According to optB88-vdW, Sb₂InSn in P4/mmm, no. 123 (under biaxial strain of -1% in the (001) plane) (remark: doubtful: the k-mesh, or the interpolation on it, may be too coarse) has a density of states within about 0.2 eV of the Fermi energy of 0.603 states/eV per atom and a mean magnitude of the group velocity on the Fermi surface of 7.658 10⁵ m/s.
According to PBEsol, CrMn₂GeS₆ in R3, no. 146 has a density of states within about 0.2 eV of the Fermi energy of 0.487 states/eV per atom, a spin polarisation of the electronic states near the Fermi level of -76.74 % and a maximum spin magnetic moment on a single atom of 2.403 Bohr magnetons.
At the r2SCAN+rVV10 level, niobium tungsten sulfide (NbWS₄) in Cm, no. 8 shows a density of states within about 0.2 eV of the Fermi energy of 0.409 states/eV per atom.
According to MS2, intermetallic ZrPt₃ in I4/mmm, no. 139 has a density of states within about 0.2 eV of the Fermi energy of 0.435 states/eV per atom and a mean magnitude of the group velocity on the Fermi surface of 4.289 10⁵ m/s.